First-principles data

| compound | space group | system | functional | remark | result |
|---|---|---|---|---|---|
| indium gallium zinc oxide | P2/m | silicon incorporated on the gallium sublattice next to aluminum incorporated on the gallium sublattice, Ga and Zn ordered in rows, charge +1, atom: Si with 4 O at 1.63 to 1.67 Å, part of the defect | PBEsol ΔSCF on r²SCAN geometries | such values missed their lab check; the frozen core may make Si's shifts 10 to 20% too large | core-level Si 2p binding-energy shift (relative to Si on Ga's site at charge +1) -0.02 eV |
| the gas-phase ion-pair formation e⁻ + GeCl2I2 → GeCl2I⁺ + I⁻ + e⁻ | - | - | CCSD(T)//ωB97X-D3(BJ) | not checked against measurements | thermochemical threshold energy at 0 K 7.57 eV |
| dehydrated amorphous SiO2 with strained, exposed Si sites and 1.4 free OH/nm² | - | F atom (in F5W; bonded to W; one of 5 alike) of reacted WF6 (split into F5W (on O) and F (on Si)), areal coverage of 0.69 per square nanometer | r²SCAN ΔSCF on r²SCAN+rVV10 geometries | its lab check passed, but had no case like this; one small patch, and a learned potential made the glass; the surface is metastable, as it has a lower form; other products may be lower; less sure, as electrons probably drifted into a level that the hole pulls down | core-level F 1s binding energy (from the vacuum level of the adsorbate-free surface, calibrated to one measured line) 692.02 eV |
| amorphous Si3N4, surface groups: 4.3 NH2/nm² + 4.3 NH/nm² | - | reaction C3H7Cl2Si* + H2 → C3H8Cl2Si + H* at a full inhibitor layer of trichloro(propyl)silane (bound by Si(nPr)Cl3 + H* → SiC3H7Cl2* + HCl; 2.6 per nm²), cell footprint 1.16 nm² | rev-vdW-DF2//r²SCAN+rVV10 | r2SCAN+rVV10 missed its lab check on layers' densities and losses; its edge-sharing tetrahedra may be unusually reactive; one patch of a glass that a learned potential made; the slab has a lower form | reaction energy (from the separated reactants to the adsorbed products) 0.56 eV; reaction energy (from the separated reactants to the separated products) 1.07 eV; desorption energy of the gaseous product 0.51 eV |
| MoNi4 | I4/m | r2SCAN structure | LAK | - | mean Fermi velocity 2.39 ×10⁵ m/s |
| non-crystalline In–Ga–Zn oxide with [In]:[Ga]:[Zn] = 5:1:3 | - | O atom (bonded to 2 In and 2 Zn; 2.91 Å from the defect) at interstitial H (charge +1; as a hydroxyl; nearest metals Zn at 2.3 Å, Zn at 2.6 Å, In at 2.6 Å, In at 2.6 Å and Ga at 2.8 Å) | r²SCAN | not checked against measurements; a learned potential made the glass; without the cell's charged background, about 0.2 eV higher per unit of positive charge; with the core hole its sign may differ | initial-state O 1s binding-energy shift (relative to its element's mean in the defect-free film) -0.14 eV; initial-state O 1s binding-energy shift (relative to the same atom without the defect) 0.03 eV |
| Ba-doped tetragonal (P42/nmc) HfO2 with Ba on 3.12% of cation sites and compensating vacancies on 1.56% of O sites | - | epitaxially strained to the (111) plane of the polar phase at -2% biaxial strain, in its own lowest-energy orientation, single Hf31BaO63 SQS | HSE06 on r²SCAN+rVV10 geometries | not checked against measurements; the tetragonal cell is distorted, and is tetragonal only on average | highest filled level relative to the polar Pca21 film's (aligned at the anions) 0.06 eV; lowest empty level relative to the polar Pca21 film's (aligned at the anions) 0.37 eV |
| amorphous In-Ga mixed oxide with a molar In-to-Ga ratio of 3:1 | - | In atom (bonded to 5 O; 2.70 Å from the defect) at interstitial H (charge -1; as a hydroxyl; nearest metals In at 2.7 Å, In at 2.7 Å, In at 2.7 Å, Ga at 2.8 Å and In at 3.2 Å) | LAK on r²SCAN geometries | such values missed their lab check, which had only other elements; a learned potential made the glass; metals trap two of the electrons, and in HSE06 such forms are almost never as stable as charge +1; includes a lasting rearrangement of the glass | quadrupole coupling C_Q of ¹¹⁵In 129 MHz |
| h-boron nitride | - | strontium incorporated on the boron sublattice | r²SCAN+rVV10 | the spin is unsure | unpaired electrons (charge +1) 2; unpaired electrons (charge 0) 1; unpaired electrons (charge -1) 0.0; local moment on the Sr atom (charge +1, in its PAW sphere) 0.01 μB; local moment on the Sr atom (charge 0, in its PAW sphere) 0.01 μB |
| non-crystalline In–Ga–Zn oxide with [In]:[Ga]:[Zn] = 4:1:1 | - | O atom (bonded to 2 In, 1 Ga and 1 Zn; 3.22 Å from the defect) at interstitial H (charge -1; as H on metal; nearest metals In at 1.7 Å, In at 2.1 Å, In at 3.1 Å, Ga at 3.2 Å and Ga at 3.4 Å) | LAK on r²SCAN geometries | such values missed their lab check; a learned potential made the glass; usually not the lowest form at this charge | quadrupole coupling C_Q of ¹⁷O 3.30 MHz |
| transition state of the gas-phase ligand exchange Pt(MeCp)(CH3)3 + Al(CH3)3 → Pt(CH3)4 + Al(MeCp)(CH3)2 | - | singlet channel, step 1 out of 2 | ωB97X-D3(BJ) | - | magnitude of the imaginary frequency 111 cm-1; total Hirshfeld charge on the first reactant's atoms 0.24 e |
| amorphous Ga-Zn oxide (Ga:Zn = 1:5) | - | O atom (neighbours Ga at 1.81 Å (which has 3 O), Zn at 1.94 Å (4 O), Zn at 2.02 Å (4 O); 2.66 Å from the defect) at an O vacancy (charge +1; the missing O was bonded to 2 Ga and 1 Zn; nearest metals Ga at 1.4 Å, Ga at 1.7 Å, Zn at 2.6 Å, Zn at 3.1 Å and Zn at 3.2 Å) | HSE06 on r²SCAN geometries | a learned potential made the glass; the structure isn't a minimum in HSE06; this form is never the stable one in HSE06 | net s spin on the atom (in its PAW sphere) 0.005 electrons; net p spin on the atom (in its PAW sphere) 0.097 electrons |
| Se-doped wurtzite Zn0.67Mg0.33O (2.08% anion substitution) | - | fully relaxed, single Zn32Mg16O47Se SQS, single domain | HSE | not checked against measurements | elastic constant C11 204 GPa; elastic constant C12 111 GPa; elastic constant C13 97 GPa; elastic constant C33 192 GPa; elastic constant C44 47 GPa |
| surface-fluorinated β-Ga2O3(010), 11.6 F nm⁻² | - | reaction Ga* + 3 F* + 2 Hdmae(g) → Ga vacancy + GaF(dmae)2(g) + 2 HF(g) (dmae = 2-dimethylaminoethoxide) at a top Ga atom (originally bonded to 3 F and 2 O), simulation cell with a 1.37 nm² cross-section parallel to the surface | RPBE//r²SCAN+rVV10 | r2SCAN+rVV10 missed its lab check on which materials etch; the surface is metastable, as it has a lower form | overall reaction energy per atom removed 1.78 eV |
| aqueous GaCl2(H2O)-PH2 + HBr reaction (Ga–P cleavage, GaP cluster model) | - | microsolvated by 3 additional H2O, c(preassociated etchant) = 1 mol/L, entering ligand first adds to the metal center | PBE0-D3(BJ)/SMD//B3LYP-D4 | this method missed its lab check; the change with temperature is unreliable; the metal has fewer neighbors than in many solids, so may react far more easily than its film; the metal may hold too few waters; ωB97M-V's barriers on metals are below measured ones | log10 of the Eyring rate per bond in s⁻¹ (80 °C, 1 mol/L of preassociated etchant) 7.5 |
| a free-standing (101) film of 4 cation layers cut from polar orthorhombic (Pca21) ZrO2 | - | polar axis c, 1×2 cell, with 1 × (O²⁻ added on the positive face and O²⁻ taken off on the negative face) per 74 Å² cell | r²SCAN+rVV10 | not checked against measurements; it may have no barrier to the lower form; only metastable | mean bond length in cation layer 1 (counted from the polarization's positive face) 2.057 Å; mean bond length in cation layer 2 (counted from the polarization's positive face) 2.155 Å; mean bond length in cation layer 3 (counted from the polarization's positive face) 2.147 Å; mean bond length in cation layer 4 (counted from the polarization's positive face) 2.070 Å |